Calculated properties

Compound & Symmetry & Case & Theory & Remark & Result & experiment \\
\hline
Sr2ScNbO6 & Amm2, No. 38 & biaxially strained by +3% in the (010) plane, cell otherwise fixed & GGA-PBEsol & doubtful & hole effective mass (harmonic mean over directions) 1.528 m0; total energy per atom referenced to zero strain 20.93 meV atom⁻¹ & - \\
MgCdZn2O4 & P3m1, No. 156 & - & GGA-PBEsol & - & hole effective mass (harmonic mean over directions) 0.498 m0 & - \\
ordered Cd0.8Zn0.2Se & I-4m2, No. 119 & -0.8% strain applied along the [001] axis & r2SCAN meta-GGA & - & hole effective mass (harmonic mean over directions) 0.247 m0; total energy per atom referenced to zero strain 0.182 meV atom⁻¹; uniaxial tensile stress (negative in compression) -0.230 GPa & - \\
β-SiC & - & - & PW91 & - & hole effective mass (harmonic mean over directions) 0.500 m0 & hole mass 0.45 m_e (3C) \\
Sn3GeSi2N8 & Imm2 & - & GGA-PBEsol & - & hole effective mass (harmonic mean over directions) 0.830 m0 & - \\
In2GaAlO6 & R3, No. 146 & external pressure of 8 GPa & r2SCAN meta-GGA & - & hole effective mass (harmonic mean over directions) 1.980 m0 & - \\
ScZnInO4 & R3m, No. 160 & (11-20) biaxial strain, ε = +2.25% & GGA-PBEsol & - & hole effective mass (harmonic mean over directions) 1.753 m0; total energy per atom referenced to zero strain 7.965 meV atom⁻¹; mean in-plane stress σ_∥ (positive = tensile) 4.699 GPa & - \\
Sr2ZrTiO6 & I4/m, No. 87 & - & GGA-PBEsol & doubtful & hole effective mass (harmonic mean over directions) 2.093 m0 & - \\